Calculated properties

Q: What does LDA give for ZrNbMn2Ge2 in P4mm (on the lattice of ZrNbV2Ge2)?
A: The density of states within about 0.2 eV of the Fermi level is 0.678 states/eV per atom, the spin polarisation near the Fermi level is 15.45 % and the largest spin moment on one atom is 2.103 μB.

Q: What does HSE12s give for Pd₅NiGe₄ in Pm (+0.75% uniaxial strain along [100])?
A: The density of states within about 0.2 eV of the Fermi level is 0.149 states/eV per atom, the energy relative to the unstrained cell is 0.300 meV/atom and the uniaxial stress, positive in tension is 0.843 GPa.

Task: estimate the LDA result for MnIr₃Ga₄ in Im3̄m (remark: not the ground state).
Answer: density of states within about 0.2 eV of the Fermi level 0.560 states/eV per atom, spin polarisation near the Fermi level -62.76 % and largest spin moment on one atom 1.232 μB

Q: What does HSE06 give for SrLaPt₂P₂ in P3̄m1 (+2% biaxial strain in the (0001) plane, other dimensions held)?
A: The density of states within about 0.2 eV of the Fermi level is 0.157 states/eV per atom.

Task: estimate the PBEsol result for Ni2InBi3 in Amm2 (on the lattice of Ag2InBi3).
Answer: density of states within about 0.2 eV of the Fermi level 0.823 states/eV per atom

Q: What does BLYP give for A15 Ti₃Ir (+2% uniaxial strain along [001], other dimensions held)?
A: The density of states within about 0.2 eV of the Fermi level is 1.464 states/eV per atom.

Task: estimate the r2SCAN-L result for Fe₂Ni₇ in P6̄2m.
Answer: density of states within about 0.2 eV of the Fermi level 0.856 states/eV per atom, spin polarisation near the Fermi level -64.97 % and largest spin moment on one atom 2.771 μB

Task: estimate the PBEsol+SOC result for SrMnHgGa₂ in P4/mmm.
Answer: density of states within about 0.2 eV of the Fermi level 0.386 states/eV per atom, largest spin moment on one atom 1.375 μB and largest orbital moment on one atom, in size 0.010 μB

Q: What does LDA give for Mn5In2Al in I4/mmm?
A: The density of states within about 0.2 eV of the Fermi level is 1.008 states/eV per atom, the spin polarisation near the Fermi level is 3.70 % and the largest spin moment on one atom is 2.099 μB.

Task: estimate the r2SCAN result for LuCu₂As₂ in P3̄m1.
Answer: density of states within about 0.2 eV of the Fermi level 0.417 states/eV per atom

Q: What does SCAN give for Yb₃InC in Pm3̄m?
A: The density of states within about 0.2 eV of the Fermi level is 1.443 states/eV per atom.

Task: estimate the TASK result for Zr3MoC4 in I4/mmm (on the lattice of Ti3MoC4).
Answer: density of states within about 0.2 eV of the Fermi level 0.275 states/eV per atom